First-principles data

Compound; Case; Functional; Remark; Result
decomposition of adsorbed SiHN(C(CH₃)(NCH₃))(CH₃) to adsorbed N,N'-dimethylacetamidinate and adsorbed SiH over Ru(10-11); Me-amd: N,N'-dimethylacetamidinate; rev-vdW-DF2; not checked against measurements; ΔE_rxn (species adsorbed separately) -0.57 eV
amorphous TiO2 with 4.1 OH per nm²; reaction O-H* + Mo(MeCp)(CO)2(NO) → O-Mo(CO)2(NO)* + MeCpH (Mo(MeCp)(CO)2(NO) = dicarbonyl(methylcyclopentadienyl)(nitrosyl)molybdenum), 1.46 nm² cell; rev-vdW-DF2//r2SCAN+rVV10; "not checked against measurements; one patch of a glass that a learned potential made"; "energy change of reaction from isolated reactants to adsorbed products -0.39 eV; E(separated products) − E(separated reactants) 0.65 eV; energy required to desorb the gaseous product 1.04 eV"
monolayer h-BN; etch step F2(g) → F (near the surface, with no covalent bond to it) + F (on 1 B) (F2 breaking its F-F bond), supercell cross-section 1.35 nm²; r2SCAN+rVV10; "not checked against measurements; a structure isn't fully relaxed"; reaction energy ΔEr (product relative to isolated reactants) -0.39 eV
the reaction SiHCl3* → SiHCl2* + Cl* on Si-terminated Mo3Si(110); -; optB88-vdW//rev-vdW-DF2; not checked against measurements; ΔE_rxn (species adsorbed separately) -0.89 eV
SnO₂(110) (rutile, P4_2/mnm, clean surface); etch step HCl(g) → Cl (on 1 Sn) + H (on 1 O) (HCl splitting its H-Cl bond, starting over Sn and O), supercell cross-section 1.29 nm²; rev-vdW-DF2//r2SCAN+rVV10; "not checked against measurements; sensitive to the slab's thickness"; reaction energy ΔEr (product relative to isolated reactants) -2.14 eV
the reaction Ta(CH3O)3(NH2)* → Ta(CH3O)3(NH)* + H* on N-terminated ε-TaN(10-11); -; optB88-vdW//rev-vdW-DF2; this method puts whole depositions too far uphill; ΔE_rxn (species adsorbed separately) -0.85 eV
α-cristobalite SiO₂(101) with 4.9 single Si-OH groups per nm²; "reaction O-SiH(NMe2)2* + H2O → O-SiH(NMe2)(OH)* + HNMe2 (co-reactant's ligand exchange; following O-H* + SiH(NMe2)3 → O-SiH(NMe2)2* + HNMe2; the grafted Si is bonded to one O of the surface), periodic surface cell, 1.63 nm²"; r2SCAN+rVV10; "not checked against measurements; other bonds change too"; E(separated products) − E(separated reactants) -0.43 eV
breakup of surface-bound SiBr₂I into surface-bound SiBr₂ and I fragments on (021)-oriented, Si-terminated C49 TiSi₂ (crystal axes chosen so that a < c < b); -; optB88-vdW//rev-vdW-DF2; "not checked against measurements; the surface itself rearranges; a bond is so stretched that an adsorbate may be little more than its pieces"; ΔE_rxn (species adsorbed separately) -0.60 eV
organosilicate glass (SiCOH) with one methyl group to each Si (modelled as Si22C22O33H66); reaction Si-CH3 + HF → Si-F + CH4 of one molecule with one Si-CH3 bond, mean over 3 typical bonds; PBE0-D3(BJ) on r2SCAN+rVV10 geometries; "the same calculation in r2SCAN+rVV10 missed its lab check on reaction energies; the glass is a bond-switching model"; net reaction energy (zero at infinitely separated molecule and glass, byproduct evolved as free gas, exothermic negative) -1.44 eV
the reaction Sc(acac)2* + H* → Sc(acac)* + Hacac* on Al/Sc-terminated Al3Sc(111); Hacac: acetylacetone (enol), acac: acetylacetonate; rev-vdW-DF2; this method puts whole depositions too far uphill; ΔE_rxn (species adsorbed separately) 1.80 eV
Me-amd* + H₂O* → HMe-amd* + OH* on the Ir(111) surface; HMe-amd: N,N'-dimethylacetamidine, Me-amd: N,N'-dimethylacetamidinate; rev-vdW-DF2; not checked against measurements; ΔE_rxn (species adsorbed separately) 0.37 eV
MoO(NH₂)Cl₃(ad) → MoO(NH₂)Cl₂(ad) + Cl(ad) on β-Mo₂N(001) (Mo/N-terminated); -; rev-vdW-DF2; this method puts whole depositions too far uphill; ΔE_rxn (species adsorbed separately) -0.85 eV